{"compound": "Ru: the Ru(0001) surface with 1 C, 2 N and 2 H added, structure 117d50", "method": "PBEsol", "energy from the start [eV]": -0.33}
{"compound": "Si: the Si(001) surface with 3 N and 2 O added, structure 121ef4", "method": "r²SCAN", "energy from the start [eV]": -0.24}